Task: estimate the dielectric-dependent range-separated hybrid r²SCAN result for Sn adatom on freestanding monolayer 1T-HfS2.
Answer: lowest-energy charge state for a mid-gap Fermi level 2 e, highest stable charge state 2 e and lowest thermodynamically stable charge state -1 e

Task: estimate the ωB97M-V//r²SCAN+rVV10 result for Ta(NtBu)(NEt2)3 adsorbed on chlorinated monoclinic HfO2(-111), with 2.3 terminal Cl and 6.9 bridging Cl per nm² (molecular adsorption, coverage 0.57 nm⁻²) (remark: not checked against measurements).
Answer: E_ad (negative values indicate attraction to the surface) -1.15 eV

Q: What does PBE0-D3(BJ)/SMD//B3LYP-D4 with 12 explicit outer waters give for the cathodic half-reaction [VOF4(H2O)]⁻ + H⁺ + e⁻ → [VF4(OH)(H2O)]⁻ in aqueous medium (remark: the method's mean absolute error on like measurements is 0.19 V)?
A: The E°_red (vs. SHE) is 0.80 V.

Task: estimate the rev-vdW-DF2 result for the band of the in-plane vibration of H bonded to three W (the lower in wavenumber of 2 such; 2 modes per cell) at the reacting site after the step aniline → NHPh* + H* (aniline dissociates at a bond to H) on W(110) (clean) (cell area 1.1 nm²) (remark: not checked against measurements; the product may have lower forms).
Answer: surface-normal component of the infrared intensity per cell 0.0 km/mol

Task: estimate the r²SCAN+rVV10 result for the band of the bend of OH bonded to Si (the higher in wavenumber of 2 such; one mode per cell) at the reacting site before the step O-Hf(C5H5)2Cl* + H2O → O-Hf(C5H5)2(OH)* + HCl (earlier: HfCp2Cl2 binds at O-H and loses Cl as HCl) on α-cristobalite SiO2(101) slab bearing 4.9 single silanols (≡Si-OH) per square nanometer of surface (cell area 1.6 nm²) (remark: not checked against measurements).
Answer: surface-normal component of the infrared intensity per cell 2.2 km/mol

Q: What does DD-r²SCAN give for the Mg–P complex (Mg_Si–P_C) in 4H-silicon carbide (on the quasi-cubic site of C and the quasi-cubic site of Si, net spin 1 μB at charge 0 and 0 μB at charge -1)?
A: The (0/-1) charge transition level above the VBM is 1.03 eV and the (0/-1) charge transition level below the CBM is 2.48 eV.

Q: What does rev-vdW-DF2 give for the reaction Pt(CH2CHCH2)2* → Pt(CH2CHCH2)(CH2CHCH)* + H* on Si-terminated PtSi(011) (axes b < a < c) precovered with 17.7 Pt per nm² (1.58 nm² cell) (remark: this method missed its lab check on clean surfaces' barriers; DFT didn't follow the whole path; it binds differently on the clean surface)?
A: The E_TS(covered) − E_TS(clean), both relative to the gas phase is 0.87 eV.

Task: estimate the r²SCAN+rVV10 result for a 4-atom indium nucleus on the clean GaAs(110) surface (without surface reaction) (remark: this method missed its lab check; the flat form isn't level).
Answer: E_upright/heaped − E_flat 0.98 eV

Task: estimate the DD-PBE0 on r²SCAN geometries result for an extra In atom in amorphous SiOₓ with x = 1.75 (mean over cells' lowest sites) (remark: not checked against measurements; the glass is a bond-switching model).
Answer: (+1/0) charge transition level above the VBM 5.16 eV

Task: estimate the PBEsol ΔSCF on r²SCAN geometries result for the Ge–Hf complex (Ge_Zr–Hf_Zr) in monoclinic zirconia (charge 0, atom: Hf with 7 O at 2.04 to 2.24 Å, part of the defect) (remark: such values missed their lab check, which had only other elements; the frozen core may make Hf's shifts 10 to 20% too large).
Answer: ΔE_B(Hf 4f) relative to Hf_Zr (q = 0) -0.04 eV

Task: estimate the DFT (PBEsol) result for the band of the rock of CH3 bonded to Si (the highest in wavenumber of 3 such; 3 modes per cell) at the reacting site after the step O-H* + SiMe3(NMe2) → O-SiMe3* + HNMe2 on a-InGaZnO4 (6.9 OH/nm²) (cell area 1.2 nm²) (remark: not checked against measurements; one small patch, and a learned potential made the glass; the product may have lower forms; rough, from few k-points).
Answer: IR band intensity per simulation cell (sum over both field directions parallel to the surface) 250 km/mol

Q: What does transition-state theory on r²SCAN+rVV10 with PBEsol's prefactor give for a single Hf adatom at a close-packed step of Rh(100) (remark: this method missed its lab check on barriers; the program warned about an electronic state; the slab's magnetism may be an artefact)?
A: The edge-diffusion jump rate per path along the base of the step at 25 °C is 20 s⁻¹, the edge-diffusion jump rate per path along the base of the step at 100 °C is 3400 s⁻¹, the edge-diffusion jump rate per path along the base of the step at 250 °C is 1.2e+06 s⁻¹ and the edge-diffusion jump rate per path along the base of the step at 400 °C is 3.1e+07 s⁻¹.

Q: What does ωB97X-D3(BJ) give for the transition state of the gas-phase protolysis TaH3Cp2 + HCl → TaH3CpCl + CpH (S = 0 pathway)?
A: The forming H–C bond length is 1.14 Å and the Mayer's bond order for the nascent hydrogen-carbon bond is 0.78.

Q: What does ωB97M-V//r²SCAN+rVV10 give for the reaction Si-H* + Sn(NMe2)4 → Si-Sn(NMe2)3* + HNMe2 (ligand exchange on a hydrogen-ended surface) on H/Si0.5Ge0.5(100)-(2×1) with 1 H on every dimer atom (1.22 nm² surface cell) (remark: not checked against measurements; one random arrangement of the alloy; the saddle may be that of another motion)?
A: The activation barrier from the adsorbed state is 0.76 eV, the E_TS − E(separated reactants) is -0.06 eV and the reverse reaction barrier relative to the adsorbed product state is 0.69 eV.

Q: What does LAK with a full core hole on r²SCAN geometries give for an O atom (neighbours Ga at 1.87 Å (which has 4 O), Zn at 1.89 Å (4 O), Ga at 1.90 Å (5 O)) in a-InGaZnO (In:Ga:Zn = 1:4:1) (no defects, quench #5, broadening = 1 eV, energy calibrated to expt. ZnO peak) (remark: such values missed their lab check; a learned potential made the glass)?
A: The rising-edge energy at 0.25 Mb in the O K-edge absorption spectrum is 532.60 eV, the intensity-weighted mean energy of the O K-edge absorption (528–548 eV) is 538.80 eV and the O K-edge NEXAFS peak energy (sole peak) is 534.3 eV.

Task: estimate the hybrid DFT (HSE06) result for ZrO2:(Y,Cl) in the polar Pca2₁ phase, 6.25% cation-site Y and 3.12% anion-site Cl (zero stress, single Zr30Y2O62Cl2 SQS, single domain, axis 1 ∥ long axis, axis 3 ∥ P (fluorite reference)) (remark: not checked against measurements).
Answer: elastic stiffness constant C11 314 GPa, elastic stiffness constant C22 359 GPa, elastic stiffness constant C33 352 GPa, elastic stiffness constant C23 112 GPa, elastic stiffness constant C13 82 GPa and elastic stiffness constant C12 117 GPa

Task: estimate the hybrid DFT (HSE06) result for Au on La's site in hexagonal La2O3 in P-3m1 (with the pure elements as reservoirs) (remark: a hybrid suits this metal reservoir poorly; not checked against measurements).
Answer: formation energy for E_F in the middle of the band gap 8.46 eV, defect charge state q (E_F at midgap) -2 e, energy of formation for net charge +4 with the electron chemical potential at the VBM 5.74 eV, energy of formation for net charge +3 with the electron chemical potential at the VBM 5.89 eV, energy of formation for net charge +2 with the electron chemical potential at the VBM 6.68 eV and energy of formation for net charge 0 with the electron chemical potential at the VBM 9.22 eV

Task: estimate the ωB97M-V/SMD//B3LYP-D4 result for aqueous-phase Si–Br bond breaking induced by the HF2⁻ ion in Si(SiH3)3–Br (model cluster for halogen-etched silicon) (no added explicit water, 1 mol L⁻¹ etchant, associative reaction path) (remark: this method missed its lab check; no saddle was found, so a constrained structure stands in for it; with so few waters the separated reactants lie too high, so the etchant seems too reactive).
Answer: ΔG at 25 °C from the separated reactants to the first transition state (Si–F bond formation with hydrogen transfer) 20.9 kJ/mol and relative free energy of TS2 at 25 °C (Si-Br cleavage, separated reactants taken as zero) -32.6 kJ/mol

Q: What does hybrid DFT (HSE06) give for the C–Y complex (C_O–Y_Zr) in HZO (HfZrO4) in Pc (chemically ordered alloy, most stable configuration at every charge state) (remark: not checked against measurements)?
A: The relaxation volume (charge state +1, electron reservoir at the VBM) is 9.9 Å³, the charge-state +1 relaxation volume, Fermi level pinned to the conduction band edge is 11.6 Å³, the ∂E^f/∂ε_biax, (001) plane, tensile ε > 0, q = +1, E_F = VBM is -213 meV/% and the linear coefficient of E_f(ε) for uniaxial stress in the [100] direction, ε > 0 in tension, charge state +1, ε_F at the VBM is -6 meV/%.

Task: estimate the r²SCAN+rVV10 result for the etch step H(g) → H (on the site's own Si), with the surface's Si-Si parted (the first reaction of H• near the Si-Si back bond of (*Si)(*SiF)SiF2; once the site has reacted with 1 F2) on (110)-oriented silicon in which every top surface atom carries one F atom (1.25 nm² surface cell) (remark: its k-points omit Γ, so the gap may be too wide).
Answer: vacuum-aligned HOMO level of the starting slab -7.08 eV and position of the slab's lowest empty level prior to reaction, with the vacuum level set to zero -5.07 eV

Task: estimate the DFT (PBEsol) result for Si-doped wurtzite Al0.75Sc0.25N with Si on 6.25% of cation sites and charge-compensating vacancies on 2.08% of cation sites ((0001) film, ε_xx = ε_yy = +3%, single SQS cell (Al32Sc12Si3N48), lowest unconstrained switching pathway found, 48 f.u. switched) (remark: not checked against measurements).
Answer: polarization switching barrier 43.6 meV per formula unit

Task: estimate the DD-RSH-CAM result for Pd in an interstitial position in cubic Mg3CdTe4 (magnesium cadmium telluride) in P-43m (alloy with an ordered atomic arrangement) (remark: a lower state may be missing; this method missed its lab check).
Answer: maximum stable charge state 1 e and lowest stable defect charge state 0.00 e

Q: What does DFT (r2SCAN) give for a Zn atom (bonded to 4 O; 3.31 Å from the defect) at an O vacancy (charge +2; the missing O was bonded to 1 In and 2 Zn; nearest metals In at 2.1 Å, Zn at 2.3 Å, Zn at 2.4 Å, Zn at 3.1 Å and Zn at 3.1 Å) in amorphous InZnO_x (In/Zn = 1/5) (remark: such values missed their lab check; a learned potential made the glass)?
A: The ⁶⁷Zn C_Q is 30.8 MHz and the electric field gradient asymmetry parameter is 0.54.

Q: What does PBEsol on r²SCAN geometries give for an Au atom dissolved interstitially in amorphous HfSiO4 (charge +3, Fermi level at the gap centre, ⟨lowest-energy site⟩ averaged over the simulation cells) (remark: not checked against measurements; a learned potential made the glass)?
A: The E_sol (ref. bulk Au) is 5.64 eV and the formation energy with μ_Au set to the energy of an isolated Au atom is 1.91 eV.

Q: What does DFT (r2SCAN) give for a single additional Ge atom in tetragonal iridium oxide (IrO2) in P4_2/mnm (kick-out configuration on an Ir site)?
A: The partial charge on germanium from Bader analysis is 2.23 e, the μ(Ge) is 0 μB, the relaxation volume ΔV_rel is 13.5 Å³ and the shortest Ge-O interatomic distance is 1.73 Å.

Task: estimate the r²SCAN on HSE06 geometries result for Li on Ga's site next to P on N's site in wurtzite GaN in P63mc (charge -1, spin 1/2, about C3v symmetry, nucleus: Ga with 4 N at 1.94 to 1.95 Å, 4.72 Å from the atom with the most spin, mean of 6 alike).
Answer: ⁶⁹Ga quadrupole coupling constant 1.89 MHz and N↑ − N↓ in the atom's Voronoi cell 0.001 electrons

Task: estimate the HSE06 on r²SCAN geometries result for an O atom (bonded to 2 In and 1 Ga; 3.81 Å from the defect) at interstitial H (charge -1; as H on metal; nearest metals Ga at 1.5 Å, Ga at 2.6 Å, Ga at 2.9 Å, In at 2.9 Å and Ga at 3.0 Å) in amorphous InGaO_x (In/Ga = 1/1) (remark: such values missed their lab check; a learned potential made the glass; usually not the lowest form at this charge; includes a lasting rearrangement of the glass).
Answer: C_Q(¹⁷O) -4.69 MHz

Task: estimate the ωB97M-V/C-PCM//B3LYP-D4 with no outer waters and a literature proton hydration energy result for the aqueous equilibrium [Mn(HSO4)(H2O)5]⁺ ⇌ [Mn(SO4)(H2O)5] + H⁺ (ligand, in any protonation state: sulfate) (remark: the same calculation in ωB97M-V/SMD missed its lab check).
Answer: pK_a at 25 °C -3.9

Q: What does hybrid DFT (HSE06) give for interstitial oxygen near the interfaces of SiO2 with the two polar faces of Al0.25Ga0.75N (0.3 Å into the amorphous SiO2 from interface 2, the N face, (000-1), of Al0.25Ga0.75N against SiO2, bonded to 1 Ga + 1 O + 1 Si at charge +2, bonded to 1 Ga + 1 Si at charge -2) (remark: one site in one model; a metastable level; not converged with the cell's size; an unsure charge correction; its depth differs with its charge; this method missed its lab check; includes rebonding)?
A: The vertical transition level relative to the valence band maximum of Al0.25Ga0.75N, q = -1 → -2 is 3.83 eV, the reorganisation energy released in charge state -2 after vertical charge transition from -1 is 2.80 eV and the mass-weighted displacement ΔQ between charge states -1 and -2 is 14.6 amu^½ Å.

Q: What does r²SCAN with semicore states give for an In atom (bonded to 6 O at 2.10 to 2.32 Å) in a-InGaZnO (In:Ga:Zn = 2:1:1) (non-defective cell, melt-quench realization 8) (remark: such values missed their lab check, which had only other elements; a learned potential made the glass)?
A: The ¹¹⁵In quadrupolar coupling constant C_Q is 49 MHz.

Q: What does ωB97M-V/SMD//B3LYP-D4 give for the reaction Si(OH)3-OAl(OH)2(H2O) + H2O assisted by H3PO4 (aqueous Si–O cleavage, Al silicate cluster model) (associative alternative to the lowest reaction path identified, at 1 M etchant with 3 more explicit waters) (remark: this method missed its lab check; the metal has fewer neighbors than in many solids, so may react far more easily than its film; the metal may hold too few waters; forms with a further bridge, which can be much lower, were left out)?
A: The maximum Gibbs energy rise from the reactants or any minimum to a later transition state at 25 °C is 86.8 kJ/mol.

Q: What does DD-RSH-CAM give for interstitial Ti in cubic Sc2O3 in Ia-3?
A: The nearest-neighbour Ti–O distance, charge state -2 is 2.21 Å.